{"formula": "Mg6MnGa2", "sg": "P-62m, no. 189", "xc": "PBEsol", "remark": "not the ground state", "lowest ω_opt(Γ) (< 0 if imaginary) [cm^-1]": 49.48}
{"formula": "Ba3SrSn2O8", "sg": "Cm", "xc": "PBE0", "calculated bandgap energy [eV]": 5.1}
{"formula": "YPdZn4", "sg": "F-43m, no. 216", "case": "Zr incorporated on the Y sublattice, 1 out of 4", "xc": "r²SCAN", "substitutional energy [eV]": 0.7}
{"formula": "Zr2ZnAl", "sg": "I4/mmm, no. 139", "case": "Ga incorporated on the Al sublattice, 1 out of 8", "xc": "r²SCAN", "substitutional energy [eV]": -0.3}
{"formula": "Fe3Co5 (11-20)", "sg": "P3m1, no. 156", "case": "t_film = 6.1 Å", "xc": "r²SCAN", "E_surf [J/m²]": 2.1}
{"formula": "SnSi5C6", "sg": "Pmm2", "case": "neutral Sn vacancy, 48-atom cell", "xc": "HSE06", "mean outward relaxation of the nearest neighbours around the defect [Å]": -0.163, "largest displacement of a host atom [Å]": 0.614}
{"formula": "V2NiAu", "sg": "P4/mmm, no. 123", "xc": "r²SCAN", "a [Å]": 3.639, "c-axis lattice parameter [Å]": 4.015}
{"formula": "TaW7", "sg": "Pm-3", "xc": "r²SCAN", "formation energy per atom [eV per atom]": 0.1}
{"formula": "Ba2AlTaO6", "sg": "Fm-3m", "case": "neutral Ta-on-Al antisite, 40-atom cell", "xc": "PBEsol", "remark": "doubtful: the moment doesn't fit the electron count, so bands are partly filled on this k-mesh", "total magnetization of the cell [μB]": 1.333, "max. atomic spin moment ms [μB]": 0.259}
{"formula": "Ca2Y2Au3 (10-11)", "sg": "R-3m, no. 166", "case": "t_film = 8.5 Å", "xc": "LDA", "electronic density of states near the Fermi level (within about 0.2 eV) [states/eV per atom]": 0.690}
{"formula": "TaMoS2Se2", "sg": "P2/m", "case": "sheet, 2 layers", "xc": "EV93", "WF [eV]": 5.0}
{"formula": "Pd3Au4Bi", "sg": "I4/mmm", "case": "neutral Bi vacancy, 32-atom cell, from the pure elements", "xc": "PBEsol", "formation energy [eV]": 1.4}
{"formula": "wurtz-stannite MgCu2SiS4", "case": "Mo incorporated on the Mg sublattice, 1 out of 4", "xc": "PBEsol", "substitutional energy [eV]": 4.3}
{"formula": "W3Se2Te4", "sg": "P-6m2", "case": "Sb substituting for Se, 1 in 8", "xc": "r²SCAN", "remark": "doubtful: it includes the strain energy of another functional's geometry", "substitutional energy [eV]": 1.9}
{"formula": "MnAg3S4 (100)", "sg": "I-42m, no. 121", "case": "t_film = 14.0 Å", "xc": "LDA", "electronic density of states near the Fermi level (within about 0.2 eV) [states/eV per atom]": 0.322, "spin polarization near the Fermi level [%]": 89.06, "max. atomic spin moment ms [μB]": 2.316}
{"formula": "HfTiMoNi (110)", "sg": "P4mm, no. 99", "case": "t_film = 11.2 Å", "xc": "HISS+SOC", "calculated bandgap energy [eV]": 0.0}
{"formula": "HfIr5Al4", "sg": "P4/mmm", "case": "(110) surface, 6.3 Å film", "xc": "BEEF-vdW", "electronic density of states near the Fermi level (within about 0.2 eV) [states/eV per atom]": 0.624}
{"formula": "Ti2MoSb", "sg": "P4/mmm, no. 123", "case": "Zr incorporated on the Ti sublattice, 1 out of 16", "xc": "OFR2", "electronic density of states near the Fermi level (within about 0.4 eV) [states/eV per atom]": 0.688}
{"formula": "NiAs-type PtSn", "sg": "P63/mmc", "case": "Ir substituting for Pt, 1 in 16", "xc": "r²SCAN", "substitutional energy [eV]": 0.6}
{"formula": "In3Ga4PAs6", "sg": "Cm, no. 8", "case": "Ge incorporated on the As sublattice (site 5 of 6), doped with 16.7% germanium", "xc": "r²SCAN", "remark": "doubtful: the k-mesh, or the interpolation on it, may be too coarse", "mean distance between the dopant and its 4 nearest neighbours [Å]": 2.571}
{"formula": "La2Rh3ZnP4", "sg": "P-4m2", "case": "In substituting for Zn, 1 in 4", "xc": "TM", "remark": "doubtful: it includes the strain energy of another functional's geometry", "substitutional energy [eV]": 0.6}
{"formula": "LiLa2CuO2S2", "sg": "P-4m2, no. 115", "case": "neutral La vacancy, 32 atoms per supercell", "xc": "PBEsol", "mean outward relaxation of the nearest neighbours around the defect [Å]": 0.224, "largest displacement of a host atom [Å]": 0.228}
{"formula": "Pt2PdTe3Se3", "sg": "P31m, no. 157", "xc": "r²SCAN", "remark": "doubtful: it includes the strain energy of another functional's geometry", "energy of mixing ΔE_mix (reference states: Pt2PdTe6 and Pt2PdSe6, both in space group P-31m) [meV/atom]": 10.23}
{"formula": "Cs2IrOCl5", "sg": "Cmcm, no. 63", "xc": "HSE06", "V/N [A^3/atom]": 30}